| crystal | functional | remark | activation barrier from the adsorbed reactant [eV] |
|---|---|---|---|
| the reaction MoO(CH3)Cl* → MoOCl* + CH3* on Mo(110) | RPBE//rev-vdW-DF2 | an earlier saddle may be higher | 0.05 |